Calculated properties

| crystal | symmetry | method | formation energy per atom [eV per atom] |
|---|---|---|---|
| Tl4Cu9O8 | C2/m | r2SCAN+U+rVV10 | -0.5 |
| rhombohedral CdMn2UO6 | R3 | r2SCAN+U | -2.4 |
| orthorhombic Ti2CrSn4 | Pbcm | DFT (r2SCAN) | -0.2 |
| triclinic In3C2F | P-1 | DFT (r2SCAN) | -0.6 |
| trigonal Bi2Pt3S6 | P-3m1 | r2SCAN+rVV10 | -0.4 |
| monoclinic BaSn2O5 | C2/c | DFT (r2SCAN) | -2.1 |
| trigonal InAlSn3N4 | P3m1 | r2SCAN+rVV10 | -0.3 |
| YNiNbO5 | Pc | r2SCAN+U | -2.9 |
| monoclinic Hf3V2O8 | P2/c | hybrid DFT (HSE06) | -3.2 |
| U3N5 | P63/mmc | DFT (r2SCAN) | -1.5 |
| tetragonal Sr3HfO5 | P4/nmm | DFT (r2SCAN) | -3.2 |
| monoclinic K3Mg2Mn4Zn6P9 | C2/m | DFT (r2SCAN) | -0.5 |